an isolated pair of neutral Ba and Hg atoms (lowest electronic state found, classical scattering by the repulsive part of the potential, by centre-of-mass energy) was studied in scalar-relativistic MP2 (remark: not checked against measurements; less sure, as one determinant describes the pair poorly), where its MTCS at 1000 eV equals 2.34 Å² and its MTCS at 3000 eV equals 1.31 Å².

ruthenium interstitial in hydrogenated silicon nitride glass (SiN:H), 20 at.% hydrogen (q = +3 e, Fermi level in mid-gap, arithmetic mean over the global-minimum sites of the cells) was studied in r2SCAN (remark: not checked against measurements; the glass is a bond-switching model; charge or spin leaves the guest in some cells; an electronic state is unsure; the guest binds to a flaw of the glass in some cells), where its solution energy relative to bulk Ru equals 6.78 eV and its incorporation energy relative to an isolated Ru atom equals 0.51 eV.

the gas-phase abstraction Ru(PhEt)(chd) + OH → Ru(cyclo[CH2CHCHCHCHCH])(PhEt) + H2O (PhEt: ethylbenzene, chd: 1,3-cyclohexadiene) was studied in transition-state theory with Eckart tunneling on ωB97M-V//ωB97X-D3(BJ) (remark: not checked against measurements; in ωB97M-V at 300 °C it's limited by collisions, so only an upper bound; part of the path wasn't followed, so the barrier may be higher; overstated, as the saddle lies below the reactants), where its log10 of the fraction of collisions leading to reaction at 100 °C (high-pressure limit) equals 0.0, its log10 of the fraction of collisions leading to reaction at 200 °C (high-pressure limit) equals 0.0, its log10 of the fraction of collisions leading to reaction at 300 °C (high-pressure limit) equals -0.1 and its log10 of the fraction of collisions leading to reaction at 400 °C (high-pressure limit) equals -0.3.

F_i in a-In-Ga-O (In:Ga = 1:5) (fluoride site at q = -1, bond lengths F–Ga 1.98 Å and F–In 2.23 Å, E$_F$ at the CBM, referenced to ½F$_2$) was studied in r2SCAN (remark: a learned potential made the glass; not checked against measurements; one site in one model), where its formation energy of the defect in the -1 charge state equals -3.06 eV.

Within r2SCAN+rVV10, H at the coincidence interface of Rh(111) with two sheets of graphene (one solute atom per 0.81 nm², matched at 13:16 surface cells, rotated by 13.9°, graphene strained by -1.6% and -1.6%) (remark: not checked against measurements; an idealized interface, with no sites tried inside the graphene; the host has moments that may be an artifact) is found to have a free-surface segregation energy (interstitial, bulk Rh reference, solute on the Rh fracture face, negative = binding) of -0.87 eV.

Within rev-vdW-DF2, Al(CH$_2$CHCH$_2$)Cl adsorbed on the Al/Ni termination of NiAl(110) is found to have a q$_{ads}$ (Bader) of 0.27 e, an adsorbate-induced work function change, one adsorbate per 0.94 nm² of -0.39 eV and a highest harmonic vibrational frequency of the adsorbate of 3108 1/cm.

Within transition-state theory on rev-vdW-DF2//r2SCAN+rVV10, the reaction O-H* + MoCp2H2 → O-MoH2(C5H5)* + CpH (MoCp2H2 = bis(cyclopentadienyl)dihydridomolybdenum) at a full inhibitor layer of acetic acid (bound by AcOH + OH* → C2H3O2* + H2O; 5.4 per nm²), less one molecule per cell, on amorphous Al$_2$O$_3$ with 7.2×10¹⁴ OH/cm² (supercell area 1.11 nm², p$_{gas}$ = 10 Pa) (remark: not checked against measurements; a higher saddle may lie on the way; an unconfirmed saddle; one patch of a glass that a learned potential made; the reference layer relaxed to a lower form; the slab has a lower form; with estimated vibrations) is found to have a log k (base 10, k in s⁻¹) for the surface reaction from the adsorbed state at 250 °C of -24.8.

Within PBE0-D3(BJ), the gas-phase reaction SiH3(NMe2) + HF → SiH3F + HNMe2 (remark: not checked against measurements) is found to have a reaction enthalpy change, ΔH$_{rxn}$ (298 K) of -70.4 kJ/mol and an entropy change of the reaction at 298 K and 1 bar of 10 J/(mol K).

Within PBEsol on HSE06 geometries, Mg on Si's site next to interstitial H in 4H-SiC [P63mc] (4H polytype, charge 0, spin 1/2, on the quasi-cubic site of Si, about C1 symmetry, nucleus: H with 1 C at 1.08 Å and 1 Mg at 1.75 Å, part of the defect, 3.04 Å from the atom with the most spin) is found to have an isotropic component of the ¹H hyperfine tensor of -0.59 MHz, a ¹H dipolar hyperfine coupling T (A∥ = a$_{iso}$ + 2T) of 1.39 MHz and a net unpaired spin inside the atomic Voronoi polyhedron of 0.006 electrons.

Within TASK on r2SCAN geometries, Fd-3m Si_(1−x)As_x with x = 1.85% (9.2×10²⁰ substitutional As atoms per cm³) (regularly spaced neutral dopants, constrained to the pristine r2SCAN cell, no SO coupling) (remark: the same calculation in HSE06 missed its lab check) is found to have a m*$_{opt}$ (undoped host, rigid bands, same electron concentration) of 0.353 m0 and an unscreened plasma frequency ħω_p (rigid-band model of the undoped host, same electron density) of 1.89 eV.

Within rev-vdW-DF2//r2SCAN+rVV10, the reaction SiH2(g) → SiH2* (addition to dangling bonds; the Si atom bridges the two sites) at two neighbouring rebonded atoms at a step's foot (bare Si and bare Si) on otherwise H-covered Si(001)-2×1 with rebonded SB steps (4.73 nm² cell) (remark: not checked against measurements; a structure isn't fully relaxed) is found to have a reaction energy relative to the separated reactants of -3.91 eV.

Within r2SCAN-D4//ωB97X-D3(BJ), the gas-phase ion-pair formation e⁻ + AlBr3(PMe3) → AlBr3⁻ + PMe3⁺ + e⁻ (remark: not checked against measurements) is found to have a thermochemical threshold E$_{th}$(0 K) of 7.51 eV.